DFT results

freestanding (101)-oriented tetragonal ZrO₂ (P42/nmc) thin film with a thickness of 6 cation layers, indexed on a 3.6 × 3.6 × 5.2 Å cell, bare, doped with 1 Ge for Zr per 45 Å² cell, dopants in the second cation layer
functional: one-shot HSE06 on r²SCAN+rVV10 orbitals and geometries
remark: the same calculation in r2SCAN+rVV10 missed its lab check
segregation energy from the film's middle (negative if favorable): -0.069 eV per Ge

freestanding (101)-oriented tetragonal Hf₀.₅Zr₀.₅O₂ (P42/nmc) thin film with a thickness of 6 cation layers, indexed on a 3.6 × 3.6 × 5.2 Å cell, Hf and Zr in alternate planes, bare, doped with 1 Ge for Hf per 45 Å² cell, dopants in the second cation layer
functional: r²SCAN+rVV10
remark: this method missed its lab check
segregation energy from the film's middle (negative if favorable): 0.032 eV per Ge